First-principles data

Task: estimate the RPBE result for Cu substituting for Mo at the (103)[010] symmetric tilt grain boundary in C11b MoSi2 (one solute atom per 0.99 nm²) (remark: not checked against measurements).
Answer: E<sub>seg</sub>,min (from a substitutional site in bulk MoSi<sub>2</sub>, negative if bound) -0.60 eV